DFT results

silver copper aluminum telluride (AgCuAl₂Te₄) in No. 121, (100) face, 6.1 Å thick layer
functional: N12
remark: doubtful: it includes the strain energy of another functional's geometry
surface formation energy: 0.6 J/m2

PtSbAs in No. 14, (010) face, 9.4 Å thick layer
functional: PET-OMAD-S (machine-learned potential)
surface formation energy: 1.0 J/m2

W₂RuPt intermetallic in No. 139, (100) face, 5.8 Å thick layer
functional: DFT (PBEsol)
surface formation energy: 3.6 J/m2

HfZrAg intermetallic in No. 123, (110) face, 9.0 Å thick layer
functional: DFT-LDA
remark: doubtful: it includes the strain energy of another functional's geometry
surface formation energy: 2.2 J/m2

MnGe in P6/mmm, (10-10) surface, 15.9 Å film
functional: SevenNet-l3i5 (machine-learned potential)
surface formation energy: 1.1 J/m2

RhNiAl₂ intermetallic in No. 225, (110) face, 16.6 Å thick layer
functional: r2SCAN meta-GGA
surface formation energy: 1.7 J/m2

rubidium thallium iodide (RbTlI₂) in No. 160, (112̄0) face, 12.3 Å thick layer
functional: MACE-MPA-0 (machine-learned potential)
surface formation energy: 0.1 J/m2

BaRhIrSn₂ intermetallic in No. 119, (100) face, 8.9 Å thick layer
functional: r2SCAN+SOC
surface formation energy: 1.0 J/m2

KYO2 in P63/mmc, (11-20) surface, 3.4 Å film
functional: r2SCAN meta-GGA
surface formation energy: 1.0 J/m2

Sr2PdAg in Fm-3m, (110) surface, 5.3 Å film
functional: rev-vdW-DF2
remark: doubtful: it includes the strain energy of another functional's geometry
surface formation energy: 0.6 J/m2

NpAs2 in P4/nmm, (100) surface, 5.9 Å film
functional: DFT-LDA
remark: doubtful: it includes the strain energy of another functional's geometry
surface formation energy: 1.7 J/m2

RhPt₈Al₂ intermetallic in No. 12, (001) face, 17.7 Å thick layer
functional: DFT (PBEsol)
surface formation energy: 2.0 J/m2

Pd2Ge in I4/mmm, (101) surface, 13.3 Å film
functional: r2SCAN+rVV10
surface formation energy: 1.2 J/m2

NbV₄Fe₅ intermetallic in No. 123, (110) face, 7.9 Å thick layer
functional: DFT (PBEsol)
surface formation energy: 2.8 J/m2

beryllium silver tin sulfide (BeAg₂SnS₄) in No. 82, (100) face, 14.1 Å thick layer
functional: HSE06 hybrid DFT
surface formation energy: 0.7 J/m2

mercury zinc sulfide (HgZn₂S₃) in No. 44, (100) face, 5.8 Å thick layer
functional: DFT-LDA
remark: doubtful: it includes the strain energy of another functional's geometry
surface formation energy: 0.6 J/m2